DFT-LDA run on ScN (P63mc), on the lattice of GaN finished: computed bandgap energy = 2.6 eV; vs measured: unstrained ScN (Fm-3m): band gap 0.9 eV